crystal  space group  system  theory  result
Nb12InAl3  Pmmm  +0.75% uniaxial strain along [010]  DFT (r2SCAN)  lattice constant a 5.192 Å; lattice constant b 5.275 Å; lattice constant c 10.37 Å; density 7.663 g/cm³; mean distance to the nearest neighbour 2.614 Å; shortest distance from Nb to its first shell of neighbours 2.489 Å
ScBr2I  C2/m  -2.4% biaxial strain in the (001) plane  HSE06+D3  lattice constant a 6.604 Å; lattice constant b 11.97 Å; lattice constant c 6.997 Å; density 4.106 g/cm³; mean distance to the nearest neighbour 2.692 Å; shortest distance from I to its first shell of neighbours 2.863 Å